DFT results

Ca5Cd2 (C2/c) | DFT (PBEsol) | formation energy: -0.2 eV/atom
Ag3LaZr2 (P4/mmm) | hybrid DFT (HSE06) (remark: doubtful: it includes the strain energy of another functional's geometry) | formation energy: 0.0 eV/atom
Hf5IrGa2 (I4/mmm) | DFT (PBEsol) | formation energy: -0.4 eV/atom
Zr8CuNiGa2 (P422) | MACE-MPA-0 (machine-learned potential) | formation energy: -0.3 eV/atom